First-principles data

At the DFT-r2SCAN level, rhombohedral Zn₂AlCr₃Se₈ (R3̄m) shows a Néel temperature of 106 K, a MFA critical temperature Tc of 182 K, a θCW of 131 K, an energy span of the magnon dispersion of 51 meV and a maximum spin-wave velocity of 4.0 km/s.